Computed values

Formula	Symmetry	System	Theory	Remark	Ionization potential [eV]	measured
ordered MoS1.5Se0.5	P21/m, #11	atomically thin sheet, 1 layer thick	rev-vdW-DF2	doubtful	5.76	-
CuPt-ordered In0.5Al0.5P(11-20)	-	4.0-Å-thick slab	PBE+D3(BJ)	-	5.73	-
wurtzite CuCl(10-10)	-	16.6-Å-thick slab	PBEsol	-	5.21	-
scheelite-type YVO4(001)	-	8.5-Å-thick slab	PBE	-	7.27	-
TiO2	-	(110)-oriented slab, thickness ≈ 10 Å	LDA	-	7.73	-
LiCuBr2	P-4m2, #115	atomically thin sheet, thickness of 2 layers	HSE06	-	6.69	-
HfTiS2Se2	-	atomically thin sheet	r2SCAN	-	5.89	-
AgI	Fm-3m	(110) surface, 6.3 Å film	PBEsol	-	5.12	-
PbSnSTe(100)	Pmmn, #59	4.4-Å-thick slab	PBEsol	-	4.45	-
ordered Sn0.5Ge0.5Te(010)	Cm, #8	4.3-Å-thick slab	PBEsol	-	4.41	-
6H-CdI2	P3m1, #156	atomically thin sheet, thickness of 2 layers	r2SCAN+D4	-	6.58	-
In4NAs3(11-20)	R3m, #160	4.1-Å-thick slab	r2SCAN	-	5.50	-
SnO	Pmn21, #31	atomically thin sheet, thickness of 4 layers	PBEsol+D3	-	4.76	SnO (P4/nmm): ionisation energy = 4.65 eV (film, p-type, measured in air, photoelectron spectroscopy in air)
cubic SnO2(001)	Pa-3, #205	10.2-Å-thick slab	PBE	-	7.55	SnO2 (P42/mnm): ionisation energy = 7.9 eV
Sr2GaSbO6(100)	I4/m, #87	8.3-Å-thick slab	PBEsol	-	6.02	-
BiSbTe3	Cm, #8	atomically thin sheet, thickness of 2 layers	HSE06@PBE	-	4.85	-